crystal	space group	case	method	remark	result
ScSe2	C2/m	-	r²SCAN0	-	computed band gap 1.79 eV
CsScO(CO3)	P-62m	(10-10) slab	r²SCAN+rVV10	-	specific surface energy 0.66 J m-2
Ti5WO13	P-1	-	HSE06	-	ε_∞ 5.69; frequency of the softest optical mode at the Brillouin-zone center 38 cm-1; maximum zone-center phonon frequency with LO-TO splitting 1006 cm-1
Ca2IrNbO6	P2_1/c	-	an independent-particle absorption spectrum (r²SCAN, shifted to HSE06's gap)	-	computed absorption onset offset E_onset − E_g 0.17 eV; birefringence at 589 nm 0.079; n(589 nm) 2.59
NdCrGeO5	Pbam	-	HSE06	4f levels left out	computed E_g^dir 4.74 eV
ordered Mg0.25Cd0.75Te	P-43m	-	r²SCAN+rVV10	-	magnetic moment per atom 0.00 μB per atom
Lu2SnS5	Imm2	-	r2SCAN	-	heat of formation -1.60 eV per atom
BiSbTe3	C2/m	temperature: 600, bands: hse06, carriers: electrons, doping: 19	phonons at Γ and the response to a field (r²SCAN+rVV10)	-	static relative permittivity supplied to AMSET 59.6; effective polar optical phonon energy 14 meV